Calculated properties

crystal  symmetry  theory  result
Co15 Fe2 Zr2  R-3m, No. 166  r2SCAN + SOC  magnetic anisotropy constant K 1.68 MJ/m³; MCA energy 0.14 meV per magnetic atom; anisotropy field B_a 2.9 T; magnetic hardness parameter 0.99; theoretical limit of the magnetic energy product (BH)_max 431 kJ/m³
VRh4Pt4  I4/mmm  r2SCAN  EFG asymmetry parameter η at the Rh site 0.30